Computed values

At the PBEsol level, In4Al2P5Sb in Cm, monoclinic (remark: doubtful: the gap is so narrow that the bands may be crossed or inverted) shows a theoretical smallest direct gap of 0.084 eV.